Formula, Space group, Method, Result
K3SiTe3, #12, r2SCAN+rVV10, mean Bader charge (K) 0.80 e; mean Bader charge (Si) 0.75 e; mean Bader charge (Te) -1.05 e
PdBaSeO6, #149, r²SCAN, "electrons per atom (filled shells, O 2p) 4.9; band centre from the valence band top (filled shells, O 2p) -2.93 eV"